Calculations on Ni4Nb2TaHfSi8 (I4mm) (spins alternating (101) planes) with PBEsol yield an electronic DOS in a window of about ±0.4 eV centered on the Fermi energy of 0.583 states/eV per atom, a max. atomic spin moment m_s of 0.000 μ_B and a total energy minus that of the run with ferromagnetic starting moments of 0.14 meV per Ni atom.